Formula & Space group & Case & Method & Remark & Surface energy [J/m²] \\
\hline
(314)-oriented Hg$_3$Sr$_4$Sb surface & I4/mmm, tetragonal & - & r²SCAN & - & 0.6 \\
(2$\bar{2}$1)-oriented NbBrCl$_4$ surface & P$\bar{1}$, triclinic & - & r2SCAN+rVV10 & - & 0.1 \\
Na3LiGa4Se6 & C2/m & (021) surface & r2SCAN+rVV10 & - & 0.5 \\
Ga26VN27 & Fm-3m & (100) surface & r²SCAN & - & 1.1 \\
(111)-oriented Cu$_3$Ca$_2$O$_5$ surface & Cmmm, orthorhombic & - & r2SCAN+rVV10 & may be polar & 1.3 \\
(312)-oriented AlOsNb$_6$ surface & Pm$\bar{3}$, cubic & - & r²SCAN & - & 2.7 \\
(112)-oriented Zn$_2$Cu$_4$Th surface & I4/mmm, tetragonal & - & r²SCAN & - & 1.5 \\
(103)-oriented Al$_2$MgGeN$_4$ surface & I$\bar{4}$2m, tetragonal & - & GGA-PBEsol & - & 2.5 \\
(11$\bar{2}$0)-oriented HfRa$_4$O$_6$ surface & R$\bar{3}$c, rhombohedral & - & r²SCAN & - & 0.6 \\
(101)-oriented ordered Ba$_{0.2}$Sr$_{0.8}$O surface & C2/m, monoclinic & - & r²SCAN & - & 0.6 \\
(10$\bar{1}$1)-oriented W$_{17}$NiZn$_{18}$N$_{36}$ surface & P3m1, trigonal & spin-unpolarized & r²SCAN & may be polar & 2.0 \\
Zr6Rh7Ga16 & Fm-3m & (110) surface & r²SCAN & - & 1.5 \\
(310)-oriented Rh$_4$BaAs$_{12}$ surface & Im$\bar{3}$, cubic & - & r2SCAN+rVV10 & - & 1.1 \\
(31$\bar{1}$)-oriented CoZr$_2$Si$_2$ surface & C2/m, monoclinic & - & r2SCAN+rVV10 & - & 2.3 \\
Th2FeB10 & Pbam & (041) surface, no spin & r²SCAN & - & 2.0 \\
(001)-oriented Sn$_2$Al$_2$La$_3$ surface & Immm, orthorhombic & - & GGA-PBEsol & - & 0.6 \\